Crystal & Symmetry & System & Theory & Mean nearest-neighbor separation [Å] & Film thickness (nucleus to nucleus) [Å] & Smallest interatomic separation [Å] \\
\hline
Pb$_{2}$Be$_{2}$MgS$_{5}$ & C2/m, no. 12 & (100) surface plane, 6.4 Å film & PBE & 2.300 & 4.973 & 2.007 \\